Task: estimate the DFT-r2SCAN result for Re on the In site in cubic In₂O₃ (In sublattice position coordinated by 6 O atoms, mean separation 2.19 Å, total spin magnetization 0 μB (charge state +4), 1 μB (charge state +3)) (remark: such values missed their lab check).
Answer: emission width at 0 K (electron capture at charge +4) 0.44 eV

Q: What does DFT-r2SCAN give for Cr on the C site in 4H-SiC (4H phase, k site of the C sublattice, charge state 0, spin moment 2 μB, Cr relaxed off-center as in a vacancy–interstitial complex)?
A: The on-site force constant of Cr (softest direction) is 12.2 eV/Å², the on-site force constant of Cr (intermediate direction) is 27.8 eV/Å² and the on-site force constant of Cr (stiffest direction) is 28.0 eV/Å².

Task: estimate the LDA on r²SCAN+rVV10 geometries result for a polar Pca2_1 Hf₀.₅Zr₀.₅O₂(001) slab between the (110) faces of two molybdenum electrodes shorted together (8 cation layers, chemically ordered alloy, +2% biaxial epitaxial strain, body-centered cubic Mo strained into lattice match with the film, sharp-interface monodomain model, P relative to Fm-3m fluorite) (remark: the same calculation in r2SCAN+rVV10 missed its lab check; includes any change in the interface's bonding).
Answer: change in the electron barrier on polarization switching (pointing away from the electrode minus toward it) -0.15 eV

Q: What does DFT-PBEsol give for the Al solute atom at the (110) surface of W [Im-3m] (referenced to substitutional Al on a mid-terrace W site in the topmost layer, unreconstructed stepped (5 4 -1) with 11.6 Å terraces and step edges parallel to [1-11], one Al every 8.2 Å along the step direction) (remark: not checked against measurements)?
A: The site energy (in place of a step-edge W atom) is -0.21 eV, the site energy (in place of a top-layer W atom at the step's foot) is 0.88 eV, the site energy (attached to the step as an adatom, with the extra W atom at the bulk's energy) is -0.12 eV and the site energy (as an adatom on the terrace, with the extra W atom at the bulk's energy) is 0.76 eV.

Q: What does rev-vdW-DF2 give for a bilayer of ZrSSe (S-Zr-Se from the bottom) sliding from AbC AbC to AbC BcA stacking (stacking sequence read from the bottom up, capital letters denote anions) (remark: not checked against measurements)?
A: The lattice constant (fixed at the lone layer's) is 3.713 Å, the change in the electrostatic potential step (vacuum above minus below) is -59.2 mV and the switchable 2D polarization (half the magnitude of the change in the vertical dipole per area) is 0.262 pC/m.

Q: What does DFT-r2SCAN give for the antipolar Pbca polymorph of Hf₀.₅Zr₀.₅O₂ co-substituted with aluminum (3.12% of metal sites) and gadolinium (3.12% of metal sites) and compensated by oxygen vacancies (1.56% of oxygen sites) (zero stress, one Hf₁₅Zr₁₅AlGdO₆₃ special quasirandom structure (SQS)) (remark: not checked against measurements)?
A: The shortest edge of the pseudocubic cell is 5.034 Å, the middle edge of the pseudocubic cell is 5.091 Å and the longest edge of the pseudocubic cell is 5.244 Å.

Q: What does HSE06 on r²SCAN geometries give for an O atom (bonded to 3 Ga; 3.87 Å from the defect) at an O vacancy with one H 2.2 Å away (charge -1; as H on metal; the missing O was bonded to 3 Ga; the metals nearest to the vacant site are Ga at 1.5 Å, Ga at 1.6 Å, Ga at 2.2 Å, In at 3.2 Å and Ga at 3.4 Å) in amorphous In-Ga oxide (In:Ga = 1:5) (remark: such values missed their lab check; a learned potential made the glass; metals trap two of the electrons, and in HSE06 such forms are almost never as stable as charge +1)?
A: The quadrupole coupling C_Q of ¹⁷O is 5.92 MHz.

Q: What does ωB97M-V//r²SCAN+rVV10 give for acetic acid adsorbed on fluorinated α-Al2O3(0001), with 5.1 terminal F and 5.1 bridging F per nm² (molecular adsorption, coverage 0.73 nm⁻²) (remark: not checked against measurements; a bond of the surface opens)?
A: The adsorption energy (negative if bound) is -1.88 eV.